Simulation summary

Within GGA-PBEsol, a V_Pb[0] center in Hf1 O3 Pb1 [R3m, No. 160] (supercell size: 35 atoms, reference: pure elements) is found to have a defect formation energy of 4.6 eV.

A S_Se[0] center (site 5 of 5) in Hf2 S1 Se5 Ta1 [P3m1, No. 156] (supercell size: 36 atoms, reference: pure elements) was studied in vdW-DF2 (remark: doubtful: it includes the strain energy of another functional's geometry), where its defect formation energy equals -0.9 eV.

Within HSE, a V_Cd[0] center (site 1 of 2) in As4 Cd2 Ge1 Sn1 [I-4, No. 82] (supercell size: 32 atoms, reference: pure elements) (remark: doubtful: it includes the strain energy of another functional's geometry) is found to have a defect formation energy of 2.9 eV.

A neutral Ti vacancy in TiMnO4 [P21/c] (36-atom cell, from the pure elements) was studied in r²SCAN+rVV10, where its defect formation energy equals 15.1 eV.